With DD-PBE0, we obtain for V_O in amorphous In-Ga-Zn-O (In:Ga:Zn = 3:1:2 at. ratio) (168-atom model no. 5, EF = E_CBM, chemical potential from ½O2) (remark: a learned potential made the glass; not checked against measurements; the highest saddle's energy is only estimated) a lowest formation energy plus long-range migration barrier (charge +2) of 3.67 eV. Calculations on interstitial H in non-crystalline Ga2O3 (180-atom model no. 5, EF = E_CBM, chemical potential from ½H2) with HSE06 (remark: a learned potential made the glass; the activation energy is too high, to judge by measurements) yield a lowest formation energy plus long-range migration barrier (charge +1) of 1.20 eV. Calculations on H_i in amorphous InGaZnO4 with a low mass density of 4.75 g/cm³ (168-atom model no. 3, EF = E_CBM, chemical potential from ½H2) with HSE06 (remark: a learned potential made the glass; the activation energy is too high, to judge by measurements) yield a lowest formation energy plus long-range migration barrier (charge +1) of 0.64 eV. Calculations on V_O in a-In-Zn-O (In:Zn = 1:3) (153-atom model no. 7, EF = E_CBM, chemical potential from ½O2) with DD-PBE0 (remark: a learned potential made the glass; not checked against measurements; corrected for the glass's own relaxation) yield a lowest formation energy plus long-range migration barrier (charge +2) of 3.04 eV.